First-principles data

1. Zr2Si (#62), +2.4% (001) biaxial strain, out-of-plane dimension fixed: r2SCAN meta-GGA density of states within about 0.4 eV of the Fermi energy 0.852 states/eV per atom, total energy per atom referenced to zero strain 17.28 meV per atom, average in-plane stress (σxx + σyy)/2 (tensile > 0) 5.664 GPa
2. Ti2MoCoIr2Si3 (#38): r2SCAN meta-GGA density of states within about 0.2 eV of the Fermi energy 0.631 states/eV per atom